First-principles data

Task: estimate the r²SCAN+U result for Sn3MnKO8 [Cm].
Answer: formation energy from the elements -1.96 eV per atom

Task: estimate the DFT-r2SCAN result for Fe2Pt5Ge [Pbam].
Answer: formation energy from the elements -0.30 eV per atom

Task: estimate the DFT-r2SCAN result for ZnPdZr2 [P4/mmm].
Answer: formation energy from the elements -0.44 eV per atom

Task: estimate the DFT-r2SCAN result for Cu2Zn7 [P-31m].
Answer: formation energy from the elements -0.02 eV per atom